formula; symmetry; system; method; remark; result
Ba2IrGaN; P4/mmm; nitrogen-site oxygen (O_N), 12.5% O; optB88-vdW; doubtful: the cells may differ in a second way, such as a distortion that only some of them made, so their differences needn't come from the stated change; DOS within ~0.4 eV of EF 0.565 states/eV per atom
CaIrO3-type MgGeO3; -; germanium-site molybdenum (Mo_Ge), 1 in 6; AK13; -; total spin moment per cell 1.999 μ_B
GaAl5P4As2; P3m1; neutral Ga-on-P antisite (site 1 of 4), 36-atom cell, from the pure elements; MACE-MPA-0+D3(BJ) (machine-learned potential); -; E_form 2.51 eV
HfS2; R-3m; ultrathin sheet, 2 layers; LDA; -; E_vac − E_CBM 5.47 eV